## tetragonal CdPb4Se5 (space group I-4m2, No. 119)
PET-OMAD-S (machine-learned potential) results
lowest zone-center optical phonon frequency (negative if imaginary): -38.21 cm⁻¹